Calculated properties

C2TaZr (Pmm2, #25) (biaxially strained by -2.25% in the (001) plane) was studied in DFT-PBEsol, where its longest C–neighbour distance in the first coordination sphere equals 2.335 Å and its perpendicular strain ε⊥ along the (001) normal equals 1.378 %.
Within DFT-r2SCAN, Zr2TiNbC2Si2 (Pmm2) (+1.6% biaxial strain in the (010) plane) is found to have a longest C–neighbour distance in the first coordination sphere of 2.415 Å and a perpendicular strain ε⊥ along the (010) normal of -0.564 %.
Within DFT-PBE, TaNbC2 (Cm) (-3% uniaxial strain along [100]) is found to have a longest C–neighbour distance in the first coordination sphere of 2.250 Å and a ⟨ε⊥⟩ of 0.802 %.
C2MoNb (Pmm2, #25) (biaxially strained by +0.5% in the (001) plane) was studied in DFT-r2SCAN, where its longest C–neighbour distance in the first coordination sphere equals 2.274 Å and its perpendicular strain ε⊥ along the (001) normal equals -0.333 %.
Within DFT-PBEsol, CHfNZr (Pm, #6) (-1% [010] uniaxial strain) is found to have a longest C–neighbour distance in the first coordination sphere of 2.309 Å and a ⟨ε⊥⟩ of 0.219 %.
CGeSiSn (Pmm2, #25) (at 12 GPa) was studied in DFT-r2SCAN, where its longest C–neighbour distance in the first coordination sphere equals 1.860 Å and its volume change equals -9.349 %.
C2N4Nb3Ta3 (Cm, #8) (biaxially strained by +1% in the (001) plane) was studied in DFT-PBEsol, where its longest C–neighbour distance in the first coordination sphere equals 2.239 Å and its perpendicular strain ε⊥ along the (001) normal equals -0.734 %.
Within rev-vdW-DF2, C2PbSi (Pmm2, #25) (at 2 GPa) is found to have a longest C–neighbour distance in the first coordination sphere of 1.502 Å and a volume change of -3.499 %.
Within DFT-PBEsol, CMoNNb (C2, #5) (biaxially strained by -1% in the (001) plane) is found to have a longest C–neighbour distance in the first coordination sphere of 2.239 Å and a perpendicular strain ε⊥ along the (001) normal of 0.659 %.
ordered Ge0.25Si0.75C (Cm, #8) (biaxially strained by -2% in the (001) plane) was studied in DFT-PBE, where its longest C–neighbour distance in the first coordination sphere equals 1.893 Å and its perpendicular strain ε⊥ along the (001) normal equals 0.771 %.
C7Si5 (Amm2, #38) was studied in r²SCAN+rVV10, where its longest C–neighbour distance in the first coordination sphere equals 1.734 Å.
Within DFT-PBEsol, CGeSi2 (Pmn21, #31) (biaxially strained by +1.5% in the (001) plane) is found to have a longest C–neighbour distance in the first coordination sphere of 1.996 Å and a perpendicular strain ε⊥ along the (001) normal of -0.552 %.
Within DFT-PBEsol, C6Si5Sn (Pm, #6) (biaxially strained by -0.75% in the (001) plane) is found to have a longest C–neighbour distance in the first coordination sphere of 2.129 Å.
C8Ta7Ti (Pmmm, #47) (biaxially strained by -0.8% in the (001) plane) was studied in DFT-PBE, where its longest C–neighbour distance in the first coordination sphere equals 2.238 Å and its perpendicular strain ε⊥ along the (001) normal equals 0.444 %.
Within DFT-PBEsol, CCrN2W2 (Amm2, #38) is found to have a longest C–neighbour distance in the first coordination sphere of 2.161 Å.
C7Ge5 (Cm, #8) (biaxially strained by -0.75% in the (010) plane) was studied in DFT-r2SCAN, where its longest C–neighbour distance in the first coordination sphere equals 2.193 Å and its perpendicular strain ε⊥ along the (010) normal equals 0.452 %.
Within DFT-r2SCAN, GeC3O8 (C2) (+3% uniaxial strain along [100]) is found to have a longest C–neighbour distance in the first coordination sphere of 1.477 Å and a ⟨ε⊥⟩ of -0.710 %.
Within DFT-PBEsol, monoclinic C5Nb6 (C2/m, #12) (biaxially strained by -1.2% in the (001) plane) is found to have a longest C–neighbour distance in the first coordination sphere of 2.236 Å and a perpendicular strain ε⊥ along the (001) normal of 0.832 %.
C2Si3 (Cm, #8) (-3.6% [100] uniaxial strain) was studied in DFT-PBEsol, where its longest C–neighbour distance in the first coordination sphere equals 1.934 Å and its ⟨ε⊥⟩ equals 0.968 %.
Within DFT (LDA), CN3Ti4 (Pmmm, #47) is found to have a longest C–neighbour distance in the first coordination sphere of 2.093 Å.
CNb2Si (Pmmn, #59) (at 16 GPa) was studied in DFT-r2SCAN, where its longest C–neighbour distance in the first coordination sphere equals 2.343 Å and its volume change equals -7.032 %.
Within DFT-PBE, C6Mo2Ta3V (Pm, #6) (biaxially strained by -4.5% in the (100) plane) is found to have a longest C–neighbour distance in the first coordination sphere of 2.378 Å and a perpendicular strain ε⊥ along the (100) normal of 4.091 %.
Within DFT-PBEsol, CGe2Si3 (Imm2, #44) is found to have a longest C–neighbour distance in the first coordination sphere of 2.045 Å.
C3Hf2Zr (Cmcm, #63) was studied in DFT-PBE, where its longest C–neighbour distance in the first coordination sphere equals 2.348 Å.